At the r²SCAN level, monoclinic Ca2ScAsO6 [P21/c, #14] shows a formation energy per atom of -2.88 eV per atom.
At the HSE06, on the structure from r²SCAN+rVV10 level, KNaSiF6 [F-43m] shows a HSE06 electronic dielectric constant of 1.78.
According to HSE06, chalcopyrite ZnSnAs2 has a calculated bandgap of 0.67 eV. In the lab, ZnSnAs2 (I-42d) shows a band gap of 0.73 eV (chalcopyrite, at Γ).
At the r²SCAN level, rhombohedral AlSn2TaO6 [R3, #146] shows an electron effective mass of 1.01 m0.
At the r²SCAN level, orthorhombic FeRh3 [Cmmm, #65] shows a calculated bandgap of 0.00 eV.
At the PBEsol, quasi-harmonic to first order level, PaTiTc2 [Fm-3m] shows a PBEsol coefficient of linear thermal expansion (CLTE) at 300 K, averaged over the three axes of 7.3 ppm/°C, a DFT-PBEsol average linear TEC in the range 300–1000 K of 7.5 ppm/°C and a mode-averaged Grüneisen parameter at 300 K calculated with the PBEsol functional of 1.70.
At the r²SCAN+rVV10 level, stillwellite-type SrBPO5 shows a lowest optical phonon frequency ω_opt(Γ) of 45 cm⁻¹ and a wavenumber of the highest vibrational mode at the Brillouin zone center with TO–LO splitting of 1272 cm⁻¹.
According to r²SCAN, tetragonal InTiNbO6 [P42nm, #102] has a formation energy per atom of -2.73 eV per atom.